| Crystal | Space group | System | Theory | Volume per atom [Å³ per atom] |
|---|---|---|---|---|
| Cd4Te3Se | P-43m | (111) biaxial strain, ε = -1.5% | Stillinger-Weber (force field) | 31.7 |